First-principles data

Ga₂AlBN₄ (P4̄2m, No. 111), neutral Ga vacancy (V_Ga), supercell size: 32 atoms / DFT (PBEsol) (remark: doubtful) / calculated gap between filled and empty levels: 0.267 eV